C49 ZrSi2, 20 GPa; HSE06; D(E) averaged from about 0.2 eV below to about 0.2 eV above EF 0.139 states/eV per atom